DFT results

At the r2SCAN+rVV10 level, the (10-4) surface of Tl2TeO3 (P21/c) shows a surface energy per unit area of 0.28 J m⁻².

According to PBEsol, the (40-1) surface of η2-CuAl (C2/m) has a surface energy per unit area of 1.54 J m⁻².

According to r2SCAN, a Ba$_6$SnNb$_4$O$_{18}$(0001) slab (R$\bar{3}$m) has a surface energy per unit area of 0.65 J m⁻².

At the r2SCAN level, the (170) surface of Hf2CuGe4 (Cmcm) shows a surface energy per unit area of 1.44 J m⁻².

At the r2SCAN+rVV10 level, the (110) surface of Ba3Sb4 (Fdd2) shows a surface energy per unit area of 0.53 J m⁻².

At the r2SCAN level, the (111) surface of Ca32HfTi7N32 (P1) (remark: may be polar) shows a surface energy per unit area of 1.27 J m⁻².

According to r2SCAN, a NdNiAl(20$\bar{2}$1) slab (P$\bar{6}$2m) (no spin) has a surface energy per unit area of 1.29 J m⁻².

At the r2SCAN level, a MgIn$_2$S$_4$(013) slab (Imma) shows a surface energy per unit area of 0.59 J m⁻².

At the r2SCAN+rVV10 level, the (10-10) surface of Fe3Al2Ge (P63/mmc) shows a surface energy per unit area of 1.95 J m⁻².

At the r2SCAN level, the (310) surface of CaPt4Ga2 (P42/mnm) shows a surface energy per unit area of 1.52 J m⁻².

At the r2SCAN level, a MgNi$_2$Ga(110) slab (Fm$\bar{3}$m) (no spin) shows a surface energy per unit area of 1.32 J m⁻².

According to r2SCAN+rVV10, a BiOS(101) slab (Cmce) has a surface energy per unit area of 0.51 J m⁻².

At the r2SCAN level, a Mg$_3$Hg$_{12}$RuS$_{16}$(101) slab (I$\bar{4}$3m) shows a surface energy per unit area of 0.34 J m⁻².

According to r2SCAN+rVV10, an As$_4$S$_5$(10$\bar{2}$) slab (P2$_1$/m) has a surface energy per unit area of 0.18 J m⁻².

According to r2SCAN, a Mo$_2$NiP(11$\bar{2}$) slab (P2$_1$/m) (no spin) has a surface energy per unit area of 1.84 J m⁻².

According to r2SCAN, a Mg$_3$Rh$_2$Cd$_3$(11$\bar{2}$3) slab (R3m) has a surface energy per unit area of 1.03 J m⁻².